Calculated properties

We ran r2SCAN on an O atom (bonded to 2 In, 1 Ga and 1 Zn; 3.34 Å from the defect) at an O vacancy holding one H (charge +1; as H on metal; the missing O was bonded to 1 In, 1 Ga and 1 Zn; nearest metals Ga at 2.0 Å, In at 2.3 Å, Zn at 2.5 Å, Ga at 2.8 Å and Ga at 3.2 Å) in glassy InGaZnO4 (remark: such values missed their lab check; a learned potential made the glass) and found that its ¹⁷O QCC (C_Q) is -2.13 MHz and its quadrupolar asymmetry parameter ηQ is 0.70.